Computed values

r2SCAN + Landauer transport gives Co at the (11-23)[1-100] symmetric tilt grain boundary in hcp Ru (substituting for Ru, 3.63 solute atoms per nm²) (remark: this method missed its lab check on pure metals' clean boundaries; the solute changed the boundary's structure; what a magnetic solute adds depends strongly on the functional; the functionals differ on the solute's moment; may not be converged) an impurity-induced excess boundary resistance (resistance × area) of -0.015 fΩ m², a Sharvin-corrected specific resistance of 0.634 fΩ m², a mean reflection coefficient for electrons of 52.5 % and a G/A (Landauer) of 0.8273 ×10¹⁵ S/m².
r2SCAN + Landauer transport predicts that F at the asymmetric 104° grain boundary (2 -3 5)/(-1 0 -1) in MnP-type NiSi (lowest-energy decoration found, 3.16 solute atoms per nm²) (remark: this method missed its lab check on pure metals' clean boundaries; the solute changed the boundary's structure; may depend on the cell's size; may not be converged) has an impurity-induced excess boundary resistance (resistance × area) of 0.22 fΩ m², a Sharvin-corrected specific resistance of 2.16 fΩ m², an average probability that an electron coming from the (2 -3 5) grain is reflected of 54.8 %, an average probability that an electron coming from the (-1 0 -1) grain is reflected of 58.1 % and a G/A (Landauer) of 0.2612 ×10¹⁵ S/m².
r2SCAN + Landauer transport gives Mg in the Σ11 (332) symmetric grain boundary with a [1-10] tilt axis in bcc Mo (replacing Mo, 1.07 solute atoms per nm²) (remark: this method missed its lab check on pure metals' clean boundaries; may not be converged) an impurity-induced excess boundary resistance (resistance × area) of 0 fΩ m², a Sharvin-corrected specific resistance of 0.914 fΩ m², a mean reflection coefficient for electrons of 52.4 % and a G/A (Landauer) of 0.5731 ×10¹⁵ S/m².
LAK + Landauer transport predicts that C_i at the (131) twin boundary in TiSi2 (C54) (solute loading 2.74 atoms nm⁻², a the shortest axis, c the longest) (remark: the same calculation in r2SCAN missed its lab check on pure metals' clean boundaries; may not be converged) has an impurity-induced excess boundary resistance (resistance × area) of -0.32 fΩ m², a Sharvin-corrected specific resistance of 1.59 fΩ m², a mean reflection coefficient for electrons of 50.0 % and a G/A (Landauer) of 0.3141 ×10¹⁵ S/m².
PBEsol + Landauer transport predicts that the CsCl-type RuAl Σ3 (112)[1-10] symmetric tilt boundary with Mo replacing Ru (GB solute coverage = 2.29 atoms nm⁻²) (remark: the same calculation in r2SCAN missed its lab check on pure metals' clean boundaries; may not be converged) has an impurity-induced excess boundary resistance (resistance × area) of 0.321 fΩ m², a Sharvin-corrected specific resistance of 0.944 fΩ m², a mean reflection coefficient for electrons of 56.3 % and a G/A (Landauer) of 0.5971 ×10¹⁵ S/m².
r2SCAN + Landauer transport predicts that Ti at the Σ11 (113)[1-10] symmetric tilt grain boundary in fcc Cu (substituting for Cu, 3.14 solute atoms per nm²) (remark: this method missed its lab check on pure metals' clean boundaries; may not be converged) has an impurity-induced excess boundary resistance (resistance × area) of 0.612 fΩ m², a Sharvin-corrected specific resistance of 0.677 fΩ m², a mean reflection coefficient for electrons of 43.4 % and a G/A (Landauer) of 0.6413 ×10¹⁵ S/m².
LAK + Landauer transport gives Ni substituting for Al at the (101)[010] symmetric tilt grain boundary in θ-CuAl2 (1.08 solute atoms per nm²) (remark: the same calculation in r2SCAN missed its lab check on pure metals' clean boundaries; a lower structure of the clean boundary exists; may not be converged) an impurity-induced excess boundary resistance (resistance × area) of -0.019 fΩ m², a Sharvin-corrected specific resistance of 0.658 fΩ m², a mean reflection coefficient for electrons of 38.6 % and a G/A (Landauer) of 0.5872 ×10¹⁵ S/m².
PBEsol + Landauer transport predicts that S substituting for Ni at the Σ3 (111)[1-10] symmetric tilt grain boundary in CsCl-type NiAl (3.52 solute atoms per nm²) (remark: the same calculation in r2SCAN missed its lab check on pure metals' clean boundaries; the solute changed the boundary's structure; may not be converged) has an impurity-induced excess boundary resistance (resistance × area) of 0.607 fΩ m², a Sharvin-corrected specific resistance of 1.29 fΩ m², a mean reflection coefficient for electrons of 58.2 % and a G/A (Landauer) of 0.4528 ×10¹⁵ S/m².
LAK + Landauer transport gives interstitial C at the asymmetric 52.2° grain boundary (3 -4 0)/(2 -11 10) (Σ75) in fcc Rh (site ranked 73 of 141 from the most stable by a learned potential, 0.92 solute atoms per nm²) (remark: the same calculation in r2SCAN missed its lab check on pure metals' clean boundaries) an impurity-induced excess boundary resistance (resistance × area) of 0.015 fΩ m², a Sharvin-corrected specific resistance of 0.417 fΩ m², an average probability that an electron coming from the (3 -4 0) grain is reflected of 49.7 %, an average probability that an electron coming from the (2 -11 10) grain is reflected of 49.2 % and a G/A (Landauer) of 1.184 ×10¹⁵ S/m².
r2SCAN + Landauer transport gives Al substituting for Sc at the Σ11 (113)[1-10] symmetric tilt grain boundary in L12 Al3Sc (GB solute coverage = 0.9 atoms nm⁻²) (remark: this method missed its lab check on pure metals' clean boundaries; may not be converged) an impurity-induced excess boundary resistance (resistance × area) of -0.18 fΩ m², a Sharvin-corrected specific resistance of 1.56 fΩ m², a mean reflection coefficient for electrons of 47.1 % and a G/A (Landauer) of 0.3027 ×10¹⁵ S/m².
LAK + Landauer transport gives Cl substituting for Si at the Σ5 (310)[001] symmetric tilt grain boundary in fluorite CoSi2 (GB solute coverage = 1.12 atoms nm⁻²) (remark: the same calculation in r2SCAN missed its lab check on pure metals' clean boundaries; a lower structure may exist; may not be converged) an impurity-induced excess boundary resistance (resistance × area) of 0.45 fΩ m², a Sharvin-corrected specific resistance of 2.93 fΩ m², a mean reflection coefficient for electrons of 69.7 % and a G/A (Landauer) of 0.2383 ×10¹⁵ S/m².
r2SCAN + Landauer transport gives Cu solute at the fcc Al Σ7 (321)[-111] STGB (replacing Al, 0.84 solute atoms per nm²) (remark: this method missed its lab check on pure metals' clean boundaries; may not be converged) an impurity-induced excess boundary resistance (resistance × area) of 0.009 fΩ m², a Sharvin-corrected specific resistance of 0.384 fΩ m², a mean reflection coefficient for electrons of 35.0 % and a G/A (Landauer) of 0.9096 ×10¹⁵ S/m².
PBEsol+SOC + Landauer transport predicts that boron at the Σ5 [001](310) symmetrical tilt grain boundary in fcc iridium (interstitial dopant, areal concentration 1.07×10¹⁸ m⁻²) (remark: the same calculation in r2SCAN missed its lab check on pure metals' clean boundaries; may not be converged) has an impurity-induced excess boundary resistance (resistance × area) of -0.006 fΩ m², a Sharvin-corrected specific resistance of 0.819 fΩ m², a mean reflection coefficient for electrons of 61.5 % and a G/A (Landauer) of 0.7510 ×10¹⁵ S/m².
LAK + Landauer transport predicts that O solute occupying an interstitial site at a Σ75 (3 -4 0)/(2 -11 10) asymmetric boundary in bcc W, θ = 52.2° (site 15 of 117, sorted from most to least stable with an ML potential, 0.66 solute atoms nm⁻²) (remark: the same calculation in r2SCAN missed its lab check on pure metals' clean boundaries) has an impurity-induced excess boundary resistance (resistance × area) of -0.038 fΩ m², a Sharvin-corrected specific resistance of 1.97 fΩ m², an average probability that an electron coming from the (3 -4 0) grain is reflected of 58.3 %, an average probability that an electron coming from the (2 -11 10) grain is reflected of 58.1 % and a G/A (Landauer) of 0.2960 ×10¹⁵ S/m².
r2SCAN + Landauer transport predicts that zinc incorporated on the molybdenum sublattice at the [1-10]-axis (112) symmetric tilt grain boundary of C11b-phase MoSi2 (GB solute coverage = 4.89 atoms nm⁻²) (remark: this method missed its lab check on pure metals' clean boundaries; the solute changed the boundary's structure; the functionals differ widely on the added resistance; may not be converged; sensitive to the cell, as the crystal has few channels) has an impurity-induced excess boundary resistance (resistance × area) of -3.9 fΩ m², a Sharvin-corrected specific resistance of 10.9 fΩ m², a mean reflection coefficient for electrons of 58.7 % and a G/A (Landauer) of 0.05380 ×10¹⁵ S/m².